DFT results

With r2SCAN+rVV10, we obtain for Fm-3m Cu(111) on Pbca ZnAs(001), fit 3 (remark: this method failed a lab check: work of separation) a work of separation of 1.79 J/m².
Calculations on GeH on GaSe with HSE06 with r2SCAN's spin-orbit shift yield a calculated lower sheet's gap of 2.98 eV and a calculated upper sheet's gap of 1.95 eV.
With r2SCAN+rVV10, we obtain for orthorhombic LaInO3(100) with a hexagonal Hf(10-11) overlayer a shortest distance across of 2.05 Å and an interface dipole of 1.05 eV.
Calculations on cubic YbHg(110) with a CsCl-type YbIn(110) overlayer with r2SCAN+rVV10 yield a work of separation of 2.06 J/m², a shortest distance across of 3.16 Å and a contact potential of 0.179 eV.
With r2SCAN+rVV10, we obtain for trigonal Ge2Sb2Te5(0001) with a triclinic HfZrO4(001) [baddeleyite (001)] overlayer a work of separation of 0.344 J/m², a shortest distance across of 3.13 Å and an interface dipole of 0.238 eV.
Calculations on F-43m CdS(111)A on R-3m SnSb2Te4(0001) with r2SCAN+rVV10 yield a work of separation of 0.370 J/m², a shortest distance across of 3.12 Å and an interface dipole of 0.536 eV.
Calculations on a Na(110) coating on LiF(001) with r2SCAN+rVV10 yield a spacing of 3.07 Å.
With r2SCAN+rVV10, we obtain for monoclinic ScAl3N4(010) [wurtzite (11-20)] with a cubic CoSi2(110) overlayer, fit 2 (remark: this method failed a lab check: work of separation) a work of separation of 1.91 J/m².
With r2SCAN+rVV10 with HSE06 band edges, we obtain for a fcc Ag(111) contact on β-Zr2N2S(0001) (remark: this method failed a lab check: a barrier's change between two metals on one substrate) an electron barrier of -0.0581 eV and a hole barrier of 1.49 eV.
Calculations on cubic HfO2(110) with a monoclinic Ta2Se3(10-1) overlayer with r2SCAN+rVV10 yield a shortest distance across of 2.11 Å and an interface dipole of 1.96 eV.
With r2SCAN+rVV10 with HSE06 band edges, we obtain for orthorhombic Ca3VN3(001)/cubic C(111), fit 2 a valence offset (film less substrate) of 0.973 eV and a conduction offset (film less substrate) of -2.42 eV.
With r2SCAN+rVV10, we obtain for hexagonal WSe2(0001) with an antifluorite Na2Te(111) overlayer a work of separation of 0.268 J/m², a shortest distance across of 3.00 Å and an interface dipole of -0.325 eV.
With r2SCAN+rVV10, we obtain for monoclinic LaVO4(010) with a bcc Nb(110) overlayer a shortest distance across of 2.13 Å and an interface dipole of 0.930 eV.
With r2SCAN+rVV10, we obtain for rhombohedral KTbS2(0001) with a β-Zr2N2S(0001) overlayer a work of separation of 0.273 J/m², a shortest distance across of 2.88 Å and an interface dipole of 2.21 eV.
Calculations on trigonal La2O3(01-11)/hexagonal AlN(11-20) with r2SCAN+rVV10 with HSE06 band edges yield a valence offset (film less substrate) of -1.02 eV and a conduction offset (film less substrate) of -1.39 eV.
Calculations on the (11-20) rhombohedral CdAlBiTe surface (R3m, rhombohedral) with r²SCAN yield an ionization energy of 4.95 eV.
Calculations on fcc Ag(111) with a trigonal SiTe2(0001) overlayer with r2SCAN+rVV10 yield a work of separation of 1.18 J/m², a shortest distance across of 2.72 Å and a contact potential of 0.641 eV.
Calculations on P63/mmc La(0001) on P21/c MoO2(10-1) with r2SCAN+rVV10 yield a work of separation of 3.36 J/m², a shortest distance across of 2.27 Å and a contact potential of -1.41 eV.
With r2SCAN+rVV10, we obtain for a Cr(110) coating on Ca-terminated CaZrO3(010) (remark: this method failed a lab check: a work of adhesion's change between two substrates) a work of separation of 1.33 J/m², a work of adhesion (at most twice the metal's surface energy) of 1.33 J/m² and a contact angle of 125 degrees.
With r2SCAN+rVV10 with HSE06 band edges, we obtain for P63/mmc Ti3SiC2(10-12) on Fm-3m MgO(100) (remark: this method failed a lab check: a barrier's change between two metals on one substrate) an electron barrier of 2.71 eV and a hole barrier of 3.98 eV.
Calculations on monoclinic CuScSeS (C2/m, monoclinic) (partner: Ag(001), face: (1 0 0)) with r2SCAN+rVV10 yield a work of adhesion to Ag(001) by r2SCAN+rVV10 of 1.11 J/m², a wetting ratio with Ag(001) by r2SCAN+rVV10 of 0.43 and an energy of the interface with Ag(001) by r2SCAN+rVV10 of 0.71 J/m².
Calculations on orthorhombic AlGaN2(100) [wurtzite (11-20)] with a cubic LiBr(110) overlayer with r2SCAN+rVV10 yield a work of separation of 0.874 J/m², a shortest distance across of 1.91 Å and an interface dipole of -0.530 eV.
With r2SCAN+rVV10 with HSE06 band edges, we obtain for a δ-Ni2Si(100) contact on cubic CsH(100) (remark: this method failed a lab check: a barrier's change between two metals on one substrate) an electron barrier of 1.02 eV and a hole barrier of 2.21 eV.
Calculations on tetragonal CuInS2(110) with a rhombohedral RbNdO2(10-14) overlayer with r2SCAN+rVV10 yield a work of separation of 0.709 J/m², a shortest distance across of 2.05 Å and an interface dipole of -1.81 eV.
With r2SCAN+rVV10, we obtain for Fm-3m Ir(100) on P63/mmc YCuO2(11-22) (remark: this method failed a lab check: work of separation) a work of separation of 2.07 J/m².
With r2SCAN+rVV10, we obtain for HfO2(001) [Pbca] with a hexagonal Zr(10-10) overlayer a shortest distance across of 2.08 Å and an interface dipole of -0.771 eV.
With r2SCAN+rVV10, we obtain for orthorhombic Ag3Sn(001) with an orthorhombic BaPd(010) overlayer a work of separation of 1.53 J/m², a shortest distance across of 2.72 Å and a contact potential of -2.23 eV.
Calculations on anti-bixbyite Mg3P2(100) with a tetragonal MoSi2(001) overlayer, fit 2 with r2SCAN+rVV10 (remark: this method failed a lab check: work of separation) yield a work of separation of 1.80 J/m².
Calculations on SrHfO3/LaScO3 on PbHfO3(001) with a dielectric-dependent hybrid with spin–orbit coupling (remark: this method failed a lab check: barrier for electrons) yield an electron barrier from the first layer into the second of 0.182 eV.
Calculations on cubic Si(110) with a tetragonal NiF2(110) overlayer, fit 2 with r2SCAN+rVV10 yield a work of separation of 1.43 J/m², a shortest distance across of 1.73 Å and an interface dipole of 0.786 eV.
Calculations on cubic SrZrO3(100)/cubic Ge(110), fit 4 with r2SCAN+rVV10 with HSE06 band edges yield a valence offset (film less substrate) of -3.03 eV and a conduction offset (film less substrate) of 1.15 eV.
Calculations on rhombohedral AgScO2(0001) with a cubic Ir(111) overlayer, fit 3 with r2SCAN+rVV10 (remark: this method failed a lab check: work of separation) yield a work of separation of 2.16 J/m².